Computed values

Formula; Space group; System; Theory; Remark; Formation enthalpy [eV atom⁻¹]
Ga4Al3P7; R3m; R3m chemical order, 14% hetero-pairs; LAK; doubtful: it includes the strain energy of another functional's geometry; -0.66
HfSO5; Pnma; -; LDA; doubtful: it includes the strain energy of another functional's geometry; -2.65
NbIr6Ge6; P6/mmm; -; RPBE; doubtful: it includes the strain energy of another functional's geometry; -0.07
ordered Al0.75Ga1.25O3; P1; -; PBE; -; -2.19
V2WTa2C5; R-3m; -; PBEsol; -; -0.41
ordered In0.5Ga0.5Se; P-6m2; -; PBE+D3(BJ); -; -0.50
ordered Sn0.25Ge0.125Si0.625; Cm; -; LAK; doubtful: it includes the strain energy of another functional's geometry; 0.22
RhRuAl2; P4/mmm; -; PET-OMat-S (machine-learned potential); -; -0.90